Simulation summary

crystal & space group & case & method & result \\
\hline
Mo3AlB8 & P6/mmm & (20-21) surface & DFT-r2SCAN & surface energy per unit area 1.20 J m⁻² \\
ordered BeSn$_{0.5}$Si$_{0.5}$P$_{2}$ & I-4 & - & r²SCAN+rVV10 & magnetic moment 0.00 μB/atom \\
NaLaHf2O6 & Pmn21 & neutral O vacancy & DFT-r2SCAN & total magnetic moment difference (cell with one vacancy minus perfect cell) 0.00 μB \\
CuZn$_{14}$Hf$_{13}$O$_{42}$ & P1 & - & DFT-HSE06 & theoretical E$_{gap}$ 1.27 eV \\
MnTe & P4/nmm & (001) slab & r²SCAN+rVV10 & surface energy per unit area 0.14 J m⁻² \\
Fe$_{12}$SiO(OH)$_{26}$ & Cm & - & r²SCAN+U+rVV10 & density 2.65 g/cm^3; ΔE vs. competing phases 51 meV atom⁻¹ \\
perovskite CaMnO$_{3}$ & Pnma & - & DFT-r2SCAN & magnetic moment 0.00 μB/atom \\
SrZrAsN & P4/nmm & - & DFT-r2SCAN & E$_{f}$ -1.54 eV atom⁻¹ \\